DFT results

1. BaIr2BP (space group I4mm), Al substituting for B, 1 in 5: r²SCAN density of states within about 0.4 eV of the Fermi energy 0.259 states/eV per atom
2. CdHg4STe4 (space group No. 44), (010) slab, 11.3 Å film: PET-OMat-S+D3(BJ) (machine-learned potential) surface energy γ 0.30 J m-2
3. chalcopyrite copper gallium ditelluride (space group No. 122), Cr substitutional on Ga, 1 in 10: HSE net spin magnetic moment per cell 3 μB, highest spin magnetic moment among all atomic sites 3.781 μB
4. ZrPd2Ag intermetallic (space group No. 123): r²SCAN density of states within about 0.2 eV of the Fermi energy 0.350 states/eV per atom, mean Fermi speed 5.785 10⁵ m/s